formula & system & method & remark & result \\
\hline
a bilayer of H-MoSTe (Te-Mo-S from the bottom) on MoSe2 in AbA BcB stacking & sites lettered from the bottom, anions in capitals, strained to a common lattice & HSE06 on r2SCAN+rVV10 geometries & not checked against measurements & valence band maximum relative to the vacuum above (at Γ) -6.375 eV; share of the valence band maximum on layer 1 from the bottom 1 %; share of the valence band maximum on layer 2 from the bottom 99 %; conduction band minimum relative to the vacuum above (at K) -5.447 eV; share of the conduction band minimum on layer 1 from the bottom 100 %; share of the conduction band minimum on layer 2 from the bottom 0.00 % \\
bilayer of GaSe-type Ga2SSe (S-Ga-Ga-Se from the bottom) on H-MoTe2 in AbA BaaB stacking & stacking order: bottom → top, anions: uppercase, in-plane lattices: strained to match & rev-vdW-DF2 with spin-orbit coupling & not checked against measurements & valence band maximum relative to the vacuum above (at K) -4.823 eV; share of the valence band maximum on layer 1 from the bottom 100 %; share of the valence band maximum on layer 2 from the bottom 0.00 %; conduction band minimum relative to the vacuum above (at K) -3.976 eV; share of the conduction band minimum on layer 1 from the bottom 100 %; share of the conduction band minimum on layer 2 from the bottom 0.00 % \\
parallel heterobilayer of MgCl₂ on PtSe₂ with AbC BcA stacking & stacking order: bottom → top, anions: uppercase, in-plane lattices: strained to match & HSE06 on r2SCAN+rVV10 geometries & not checked against measurements & valence band maximum relative to the vacuum above (at Γ) -5.916 eV; share of the valence band maximum on layer 1 from the bottom 100 %; share of the valence band maximum on layer 2 from the bottom 0.00 %; conduction band minimum relative to the vacuum above (at 0.44 of the way from Γ to M) -4.012 eV; share of the conduction band minimum on layer 1 from the bottom 99 %; share of the conduction band minimum on layer 2 from the bottom 1 % \\
pair of identically oriented GaSe monolayers stacked as AbbA BccB & P = 1 GPa along the layer normal, ABC notation starting at the bottom, uppercase for anion sites & r2SCAN+rVV10 & not checked against measurements & valence band maximum relative to the vacuum above (at 0.14 of the way from Γ to K) -5.658 eV; share of the valence band maximum on layer 1 from the bottom 49 %; share of the valence band maximum on layer 2 from the bottom 51 %; conduction band minimum relative to the vacuum above (at Γ) -3.695 eV; share of the conduction band minimum on layer 1 from the bottom 51 %; share of the conduction band minimum on layer 2 from the bottom 49 % \\
stack of two α-In₂Se₃-type Al₂Te₃ quintuple layers in the AcBbA BcCaB configuration with their tetrahedrally coordinated sides toward the van der Waals gap & stacking order: bottom → top, anions: uppercase & rev-vdW-DF2 with spin-orbit coupling & not checked against measurements & valence band maximum relative to the vacuum above (at Γ) -5.640 eV; share of the valence band maximum on layer 1 from the bottom 0.00 %; share of the valence band maximum on layer 2 from the bottom 100 %; conduction band minimum relative to the vacuum above (at 0.91 of the way from Γ to M) -4.938 eV; share of the conduction band minimum on layer 1 from the bottom 76 %; share of the conduction band minimum on layer 2 from the bottom 24 % \\
2D NbOBr₂ (monolayer, NbOI₂ prototype) & +2% uniaxial strain, metal-oxygen chain axis, other axis fixed, relaxed from polar start & GGA-PBEsol & not checked against measurements & valence band maximum relative to the vacuum above -5.634 eV; conduction band minimum relative to the vacuum above -4.674 eV \\
an α-In2Se3-type monolayer of GaInSe3 (Se-Ga-Se-In-Se from the bottom) & relaxed from a polar start, fourfold metal below and sixfold above & HSE06 on r2SCAN+rVV10 geometries & not checked against measurements & valence band maximum relative to the vacuum above (at 0.17 of the way from Γ to M) -6.772 eV; conduction band minimum relative to the vacuum above (at Γ) -5.558 eV \\
bilayer of GaSe-type GaInS2 (S-In-Ga-S from the bottom) on PtSe2 in AbC BccB stacking & stacking order: bottom → top, anions: uppercase, in-plane lattices: strained to match & LDA & not checked against measurements & valence band maximum relative to the vacuum above -5.393 eV; conduction band minimum relative to the vacuum above -4.236 eV \\